First-principles data

When the (11-20) facet of RhSn [P6<sub>3</sub>/mmc, No. 194] (film thickness 7.8 Å) is calculated with MS-B86bl, the density of states within about 0.2 eV of the Fermi energy is 0.377 states/eV per atom.